Computed values

R3m MoS2(0001) on C2/c SrAl4O7(110) | r2SCAN+rVV10 with HSE06 band edges | band offset VBM(MoS₂) − VBM(SrAl₄O₇): 1.01 eV | band offset CBM(MoS₂) − CBM(SrAl₄O₇): -3.17 eV
F-43m ZnS(111)A on P63/m Si3N4(0001) | r2SCAN+rVV10 with HSE06 band edges | band offset VBM(ZnS) − VBM(Si₃N₄): -1.06 eV | band offset CBM(ZnS) − CBM(Si₃N₄): -3.45 eV
Fm-3m TmN(100)/P4mm BaTiO₃(110) | r2SCAN+rVV10 with HSE06 band edges (remark: 4f levels left out) | band offset VBM(TmN) − VBM(BaTiO₃): 3.01 eV | band offset CBM(TmN) − CBM(BaTiO₃): 0.665 eV
Fm-3m ZrO2(110) on F-43m CdTe(110) | r2SCAN+rVV10 with HSE06 band edges | band offset VBM(ZrO₂) − VBM(CdTe): -2.73 eV | band offset CBM(ZrO₂) − CBM(CdTe): 0.976 eV
Pnma Sr₂Ge(010)/Pn-3m SiC₂N₄(111) | r2SCAN+rVV10 with HSE06 band edges | band offset VBM(Sr₂Ge) − VBM(SiC₂N₄): 3.43 eV | band offset CBM(Sr₂Ge) − CBM(SiC₂N₄): -1.35 eV
Fm-3m KBr(100)/Pm-3m BaSnO₃(100) | r2SCAN+rVV10 with HSE06 band edges | band offset VBM(KBr) − VBM(BaSnO₃): -0.292 eV | band offset CBM(KBr) − CBM(BaSnO₃): 2.64 eV
Fm-3m LiF(100)/P6₃/m Si₃N₄(10-10) | r2SCAN+rVV10 with HSE06 band edges | band offset VBM(LiF) − VBM(Si₃N₄): -4.95 eV | band offset CBM(LiF) − CBM(Si₃N₄): 1.11 eV
Fm-3m Mg2Ge(111) on R-3m YOF(01-12), fit 2 | r2SCAN+rVV10 with HSE06 band edges | band offset VBM(Mg₂Ge) − VBM(YOF): 5.20 eV | band offset CBM(Mg₂Ge) − CBM(YOF): -1.04 eV
P6₃/mmc Mg₃BN₃(10-12)/P2₁/c La₂SiO₅(010) | r2SCAN+rVV10 with HSE06 band edges | band offset VBM(Mg₃BN₃) − VBM(La₂SiO₅): 2.31 eV | band offset CBM(Mg₃BN₃) − CBM(La₂SiO₅): -1.36 eV
Pnma Sb₂S₃(100)/Pnma Sb₂Se₃(100) | r2SCAN+rVV10 with HSE06 band edges | band offset VBM(Sb₂S₃) − VBM(Sb₂Se₃): -0.270 eV | band offset CBM(Sb₂S₃) − CBM(Sb₂Se₃): 0.174 eV
Immm RbO(011)/Fd-3m Si(100), lattice match 2 | r2SCAN+rVV10 with HSE06 band edges | band offset VBM(RbO) − VBM(Si): -0.372 eV | band offset CBM(RbO) − CBM(Si): 2.01 eV
F-43m BAs(110) on Ia-3d Y3Al5O12(110) | r2SCAN+rVV10 with HSE06 band edges | band offset VBM(BAs) − VBM(Y₃Al₅O₁₂): 3.28 eV | band offset CBM(BAs) − CBM(Y₃Al₅O₁₂): -1.21 eV
P-31m SrSb₂O₆(10-12)/R-3 MgTiO₃(01-12) | r2SCAN+rVV10 with HSE06 band edges | band offset VBM(SrSb₂O₆) − VBM(MgTiO₃): -1.09 eV | band offset CBM(SrSb₂O₆) − CBM(MgTiO₃): -1.51 eV
R-3m RbDyS2(0001) on F-43m GaAs(111)B | r2SCAN+rVV10 with HSE06 band edges (remark: 4f levels left out) | band offset VBM(RbDyS₂) − VBM(GaAs): -2.12 eV | band offset CBM(RbDyS₂) − CBM(GaAs): -0.286 eV
Fm-3m GeTe(100)/I-42d MgGeP₂(001) | r2SCAN+rVV10 with HSE06 band edges | band offset VBM(GeTe) − VBM(MgGeP₂): 0.549 eV | band offset CBM(GeTe) − CBM(MgGeP₂): -1.25 eV
Fm-3m KCl(100)/I-42d AgAlTe₂(110) | r2SCAN+rVV10 with HSE06 band edges | band offset VBM(KCl) − VBM(AgAlTe₂): -2.70 eV | band offset CBM(KCl) − CBM(AgAlTe₂): 1.93 eV